Calculated properties

When Zn on In's site beside a vacancy of Se in free-standing monolayer InSe is calculated with rev-vdW-DF2 (remark: not checked against measurements), the pair binding energy (neutral defects, energy cost of separating the pair) is 0.36 eV.